Calculated properties

SiH₂I adsorbate on the silicon-terminated (10-12) face of NbSi₂ already covered by 13.7 additional silicon atoms per square nanometer, surface cell area 1.53 nm² by RPBE//rev-vdW-DF2 (remark: the same calculation in rev-vdW-DF2 missed its lab check on clean surfaces; a bond is so stretched that an adsorbate may be little more than its pieces; the layer has a lower arrangement that the search missed; the clean surface was searched harder than the layer) → change in adsorption energy relative to the clean surface (positive = weaker binding) 0.26 eV
CHOH adsorbate on Ir(211) precovered with ethylcyclopentadienyl at an areal density of 1.6 nm⁻², surface cell area 1.82 nm² by r2SCAN+rVV10//rev-vdW-DF2 (remark: the same calculation in rev-vdW-DF2 missed its lab check on clean surfaces; the clean surface's cell may differ in width) → change in adsorption energy relative to the clean surface (positive = weaker binding) -0.03 eV
N₂H₄ adsorbed at Rh(111) with 2.5 nm⁻² of pre-adsorbed Me-amd, 1.57 nm² cell, Me-amd: N,N'-dimethylacetamidinate by rev-vdW-DF2 (remark: this method missed its lab check on clean surfaces; the clean surface's cell may differ in width) → change in adsorption energy relative to the clean surface (positive = weaker binding) 0.28 eV
CH₃ adsorbed at Ru(10-15) with 2.4 nm⁻² of pre-adsorbed Me-amd, 1.69 nm² cell, Me-amd: N,N'-dimethylacetamidinate by optB88-vdW//rev-vdW-DF2 (remark: the same calculation in rev-vdW-DF2 missed its lab check on clean surfaces; the clean surface's cell may differ in width) → change in adsorption energy relative to the clean surface (positive = weaker binding) 0.59 eV
(CH₃)₂NNH₂ adsorbed on Mo(110) already carrying 2.9 (CH₃)₃CN adsorbates per square nanometre, surface cell area 1.75 nm² by optB88-vdW//rev-vdW-DF2 (remark: the same calculation in rev-vdW-DF2 missed its lab check on clean surfaces; the clean surface's cell may differ in width) → change in adsorption energy relative to the clean surface (positive = weaker binding) 1.19 eV
Ni(CH2CHCH2)Cp adsorbed on Ni/Si-terminated NiSi(111) precovered with 7.8 Ni per nm², 1.16 nm² cell by optB88-vdW//rev-vdW-DF2 (remark: the same calculation in rev-vdW-DF2 missed its lab check on clean surfaces; it binds differently on the clean surface) → change in adsorption energy relative to the clean surface (positive = weaker binding) -1.50 eV
H₂ on the Al-terminated (110) surface of Al₃Ta precovered with 15.8 Ta/nm², surface cell area 1.4 nm² by optB88-vdW//rev-vdW-DF2 (remark: the same calculation in rev-vdW-DF2 missed its lab check on clean surfaces; an adsorbed state may be short-lived; it may split as it lands; it binds differently on the clean surface) → change in adsorption energy relative to the clean surface (positive = weaker binding) -0.31 eV
Cu(hfac)(cod) adsorbed on Al-terminated θ-CuAl2(001) precovered with 1.6 hfac per nm², 1.83 nm² cell, cod: 1,5-cyclooctadiene, hfac: hexafluoroacetylacetonate by RPBE//rev-vdW-DF2 (remark: the same calculation in rev-vdW-DF2 missed its lab check on clean surfaces; the surface itself rearranges; the layer rearranges into a higher form than its reference, and a lower one may exist; an adsorbed state may be short-lived; it may split as it lands; a bond is so stretched that an adsorbate may be little more than its pieces; the clean surface was searched harder than the layer; it binds differently on the clean surface) → change in adsorption energy relative to the clean surface (positive = weaker binding) 1.17 eV
TiBr4 adsorbed on Si-terminated C54-TiSi2(111) precovered with 17.6 H per nm², 1.36 nm² cell by r2SCAN+rVV10//rev-vdW-DF2 (remark: the same calculation in rev-vdW-DF2 missed its lab check on clean surfaces; the surface itself rearranges; an adsorbed state may be short-lived; the layer has a lower arrangement that the search missed; the search may have missed a lower arrangement of the layer; may include a further rebuilding of the surface; it binds differently on the clean surface) → change in adsorption energy relative to the clean surface (positive = weaker binding) 0.45 eV
MoO₂Br₂ on the Si-terminated (110) surface of Mo₃Si precovered with 5.9 I/nm², surface cell area 1.35 nm² by rev-vdW-DF2 (remark: this method missed its lab check on clean surfaces; the layer rearranges into a higher form than its reference, and a lower one may exist; it may split as it lands) → change in adsorption energy relative to the clean surface (positive = weaker binding) 2.67 eV
Si₂H₆/IrSi(011) (b < a < c setting, Si-terminated) with 8.9 Cl/nm² preadsorbed, surface cell area 1.57 nm² by rev-vdW-DF2 (remark: this method missed its lab check on clean surfaces; an adsorbed state may be short-lived; it may split as it lands; it binds differently on the clean surface) → change in adsorption energy relative to the clean surface (positive = weaker binding) 0.14 eV
CoCl adsorbed on (110)-oriented, Al/Co-terminated CoAl after prior adsorption of 6.6 Cl atoms per nm², surface cell area 0.91 nm² by RPBE//rev-vdW-DF2 (remark: the same calculation in rev-vdW-DF2 missed its lab check on clean surfaces; the program warned about an electronic state) → change in adsorption energy relative to the clean surface (positive = weaker binding) 1.04 eV